First-principles data

At the r2SCAN+rVV10 level, B8AsP in R3m shows a magnetic moment of 0.00 μB per atom.

According to hybrid DFT (HSE06), Y2CS in Fd-3m has a magnetic moment of 0.00 μB per atom.

At the hybrid DFT (HSE06) level, Pb2SnGeTe4 in Cm shows a magnetic moment of 0.00 μB per atom.

At the DFT (r2SCAN) level, Al2Cr3Ge4 in C2 shows a magnetic moment of 0.00 μB per atom.

According to r2SCAN+rVV10, Mg4GeSe5 in I4/m has a magnetic moment of 0.00 μB per atom.

At the DFT (r2SCAN) level, Na4Cl in R-3m shows a magnetic moment of 0.00 μB per atom.

According to r2SCAN+rVV10, 1T-SiTe2 in P-3m1 has a magnetic moment of 0.00 μB per atom.

At the DFT (r2SCAN) level, InY2NaS4 in R-3m shows a magnetic moment of 0.00 μB per atom.

At the DFT (r2SCAN) level, CdCu2GeSe2S2 in C2 shows a magnetic moment of 0.00 μB per atom.

According to r2SCAN+rVV10, CuTi3Zr2ScTe2 in Amm2 has a magnetic moment of 0.00 μB per atom.

At the r2SCAN+rVV10 level, GeRuSe in Pmn2_1 shows a magnetic moment of 0.00 μB per atom.

At the r2SCAN+rVV10 level, AlSrSiN3 in Cc shows a magnetic moment of 0.00 μB per atom.

At the DFT (r2SCAN) level, Na4B5C5 in Ima2 shows a magnetic moment of 0.00 μB per atom.

At the DFT (PBEsol) level, Be2Pd in R-3m shows a magnetic moment of 0.00 μB per atom.

At the r2SCAN+rVV10 level, Bi2NbRb7Sb2 in Pmn2_1 shows a magnetic moment of 0.00 μB per atom.

According to DFT (r2SCAN), ReWAgCaO8 in P2/c has a magnetic moment of 0.00 μB per atom.

According to DFT (r2SCAN), AgCa2O3 in C2/c has a magnetic moment of 0.00 μB per atom.

According to r2SCAN+rVV10, Be3HgF6 in R3m has a magnetic moment of 0.00 μB per atom.

At the DFT (r2SCAN) level, Mo5CaO8 in P2_1/c shows a magnetic moment of 0.00 μB per atom.

According to HSE06+D3, Bi2SrO4 in R-3m has a magnetic moment of 0.00 μB per atom.

According to r2SCAN+rVV10, PtSnSb2 in P-1 has a magnetic moment of 0.00 μB per atom.

According to r2SCAN+rVV10, SiAsS in P-1 has a magnetic moment of 0.00 μB per atom.

According to r2SCAN+rVV10, CdSr2Sb2 in Cmc2_1 has a magnetic moment of 0.00 μB per atom.

At the DFT (r2SCAN) level, HfScN2 in P6_3/mmc shows a magnetic moment of 0.00 μB per atom.

At the hybrid DFT (HSE06) level, AlZnIr in I4mm shows a magnetic moment of 0.02 μB per atom.

According to r2SCAN+rVV10, Si5O13C2 in C2 has a magnetic moment of 0.00 μB per atom.

According to r2SCAN+rVV10, Y4C3 in I-43d has a magnetic moment of 0.00 μB per atom.

At the DFT (r2SCAN) level, V2NiCuO7 in P2_1/c shows a magnetic moment of 0.00 μB per atom.

According to r2SCAN+U, TiMgCuNaO4 in P2_1/m has a magnetic moment of 0.00 μB per atom.

According to DFT (r2SCAN), CuSi2O5 in Pnnm (remark: the magnetic order is undecided) has a magnetic moment of 0.12 μB per atom.

At the DFT (r2SCAN) level, Cd2CuTlAs2Se6 in I-42m shows a magnetic moment of 0.00 μB per atom.

According to DFT (r2SCAN), In2PS in P-6m2 has a magnetic moment of 0.00 μB per atom.